[r2SCAN+U and HSE06] CeBr3 (cerium bromide) in P63/m: frequency of the strongest IR mode = 108 1/cm, intensity of the strongest IR band = 269 km/mol, summed IR intensity ΣI_IR = 591 km/mol, maximum polar LO phonon wavenumber = 191 1/cm
[r2SCAN] Sr4Zr4O11 in Pm: rms atomic displacement of strontium per Cartesian direction at 0 K = 0.042 Å, rms atomic displacement of zirconium per Cartesian direction at 0 K = 0.033 Å, rms atomic displacement of oxygen per Cartesian direction at 0 K = 0.062 Å
[r2SCAN] SrWO4 (strontium tungstate) in P4/nbm: computed E_g (direct) = 4.29 eV, computed band gap with SOC = 4.26 eV
[r2SCAN+U+rVV10] CsW3Br3Cl4 in P-31c, at 300 K: κ_ph = 0.29 W/m·K, isotopically pure κ_ph = 0.30 W/m·K, lattice thermal conductivity κ_L for 100 nm grains = 0.27 W/m·K, lattice thermal diffusivity (D_lat) = 0.22 mm²/s, constant-volume heat capacity = 1.33 MJ/(m³ K), heat-capacity-weighted anharmonic linewidth-to-frequency ratio in percent = 3.9
[r2SCAN] ZnIn5S8 in F-43m: ħω_ph at 50% of cumulative ρ(77 K) = 7.1 meV
[r2SCAN and r2SCAN+rVV10] Tl3AsSe3 (thallium arsenic selenide) in R3m (remark: signs depend on the cell's orientation): r51^ion = 3.24 pm/V, r33^ion = 2.16 pm/V, r13^ion = 1.86 pm/V, r22^ion = -0.33 pm/V
[r2SCAN+U and HSE06] HfMoO4 in C2/m: maximum polar LO phonon wavenumber = 763 1/cm
[r2SCAN and r2SCAN+rVV10] half-Heusler LiMgBi in F-43m: static dielectric constant κ = 14
[HSE06] DyAuGe in P63mc: intrinsic carrier conc. (T = 300 K) = 1.4e+20 cm^-3, intrinsic carrier conc. (T = 600 K) = 1.8e+20 cm^-3, intrinsic carrier conc. (T = 900 K) = 2.3e+20 cm^-3
[r2SCAN+U and HSE06] Ca3Cr2O8 (calcium chromate(V)) in C2: stiffness coefficient c46 = -0.5 GPa
[r2SCAN+rVV10 and r2SCAN] Ba2MgZrS5 in Cmc21: stiffness coefficient c44 = 27.3 GPa, stiffness coefficient c55 = 31.1 GPa, stiffness coefficient c66 = 32.9 GPa
[HSE06 + SOC] AgScCr2O8·2H2O in P-1, electrons: (PF/τ)_max (300 K) = 13 ×10¹⁰ W/(m K² s), (PF/τ)_max (600 K) = 16 ×10¹⁰ W/(m K² s), (PF/τ)_max (900 K) = 17 ×10¹⁰ W/(m K² s)
[HSE06 + SOC] Mg2Cd2Te3Se in C2, electrons: (PF/τ)_max (300 K) = 1.6 ×10¹⁰ W/(m K² s), (PF/τ)_max (600 K) = 4.4 ×10¹⁰ W/(m K² s), (PF/τ)_max (900 K) = 7.8 ×10¹⁰ W/(m K² s)
[r2SCAN] Mn2CrVSe6 in R3, at 600 K: median heat-carrier MFP = 18 nm, v_median of heat-carrying phonons = 2.3 km s⁻¹, median relaxation time τ of the heat carriers = 7.5 ps
[r2SCAN] Cu2MoO4 in Fddd: static dielectric constant κ = 8
[HSE06 + SOC] zinc blende cadmium telluride, electrons: (PF/τ)_max (300 K) = 1.2 ×10¹⁰ W/(m K² s), (PF/τ)_max (600 K) = 3.3 ×10¹⁰ W/(m K² s), (PF/τ)_max (900 K) = 6.0 ×10¹⁰ W/(m K² s)